First-principles data

At the DFT (PBEsol) level, Ba₂UMnS₄O₂ (I4/mmm) (remark: doubtful: the cell and its end members may not have kept one structure) shows a mixing energy relative to Ba₂UMnO₆ and Ba₂UMnS₆ in the Fm3̄m structure of -53.55 meV/atom.